DFT results

1. GaAl2In3S3Se3 [Cm]: r²SCAN+rVV10 (remark: doubtful: it includes the strain energy of another functional's geometry) energy of mixing from InGaSSe and InAlSSe in the P3m1 structure -2.835 meV/atom